WC predicts that Cd2ZnSeSTe (space group C2) has a reciprocal of the direction-averaged inverse hole effective mass of 0.144 m₀.
SCAN gives Ir4SbAs3Se4 (space group R3) a reciprocal of the direction-averaged inverse hole effective mass of 0.441 m₀.
r2SCAN+D3(BJ) gives AgAlCOCl4 (space group P-1) (remark: doubtful) a reciprocal of the direction-averaged inverse hole effective mass of 5.851 m₀.
GGA-PBEsol gives AuAlSSe (space group I212121) (remark: doubtful: two programs disagree under PBEsol) a reciprocal of the direction-averaged inverse hole effective mass of 0.873 m₀.
DFT-LDA gives LiYBr4 (space group C2/m) (remark: doubtful) a reciprocal of the direction-averaged inverse hole effective mass of 1.884 m₀.
TM gives ScAgSe2 (space group P-421m) a reciprocal of the direction-averaged inverse hole effective mass of 0.422 m₀.
r²SCAN predicts that Li2HfI6 (space group R-3) has a reciprocal of the direction-averaged inverse hole effective mass of 0.709 m₀.
DFT-LDA gives BaSr3Bi2O (space group Immm) a reciprocal of the direction-averaged inverse hole effective mass of 0.168 m₀.
EV93 predicts that BaSrNF (space group R3m) (remark: doubtful) has a reciprocal of the direction-averaged inverse hole effective mass of 4.530 m₀.
MGGAC gives CaBi2O6 (space group P-31m) a reciprocal of the direction-averaged inverse hole effective mass of 3.639 m₀.
r²SCAN gives Cs4RbCuO2Te (space group P4/mmm) (remark: doubtful) a reciprocal of the direction-averaged inverse hole effective mass of 2.402 m₀.
GGA-PBEsol predicts that Mg2Zn2SnPbO8 (space group C2/m) (remark: doubtful) has a reciprocal of the direction-averaged inverse hole effective mass of 1.214 m₀.
r2SCAN+D3(BJ)-ATM gives wurtzite-kesterite silver zinc tin sulfide a reciprocal of the direction-averaged inverse hole effective mass of 0.422 m₀.
GGA-PBEsol predicts that SnGe3Si2N8 (space group R-3m) has a reciprocal of the direction-averaged inverse hole effective mass of 0.672 m₀, a G_Hill of 176.5 GPa, a Young's modulus (Voigt–Reuss–Hill average) of 427.0 GPa, a C11 of 506.7 GPa and a C12 of 132.3 GPa.
MS1 predicts that LaAlTa2O8 (space group Imm2) has a reciprocal of the direction-averaged inverse hole effective mass of 1.273 m₀.
r2SCAN+SOC predicts that Tl2HSI (space group P4mm) has a reciprocal of the direction-averaged inverse hole effective mass of 0.416 m₀.
rev-vdW-DF2 predicts that AlIn4P4Sb (space group P1) has a reciprocal of the direction-averaged inverse hole effective mass of 0.119 m₀.
HSE predicts that CuHg2GaTeSe2S (space group P1) has a reciprocal of the direction-averaged inverse hole effective mass of 0.157 m₀ and a ΔH_mix relative to CuHg2GaTe3S (Cm) and CuHg2GaSe3S (Cm) of 8.470 meV/atom.
optB86b-vdW gives BaSeSO6 (space group R3) a reciprocal of the direction-averaged inverse hole effective mass of 2.098 m₀.
GGA-PBEsol predicts that Li4HgN2 (space group R-3m) has a reciprocal of the direction-averaged inverse hole effective mass of 1.127 m₀, a G_Hill of 45.78 GPa, a Young's modulus (Voigt–Reuss–Hill average) of 112.3 GPa, a C11 of 121.8 GPa and a C12 of 23.67 GPa.
SCAN gives Rb2Na2SeTe (space group P4mm) (remark: doubtful) a reciprocal of the direction-averaged inverse hole effective mass of 1.153 m₀.
r²SCAN predicts that KLi2Ag2NBr2 (space group R-3m) has a reciprocal of the direction-averaged inverse hole effective mass of 1.356 m₀.
PBEsol+D3(BJ) gives MgZn2Cl6 (space group C2/m) (remark: doubtful) a reciprocal of the direction-averaged inverse hole effective mass of 1.566 m₀.
AM05 predicts that TiPdGe (space group F-43m) has a reciprocal of the direction-averaged inverse hole effective mass of 0.835 m₀, a G_Hill of 55.08 GPa, a Young's modulus (Voigt–Reuss–Hill average) of 147.1 GPa, a C11 of 193.0 GPa and a C12 of 126.8 GPa.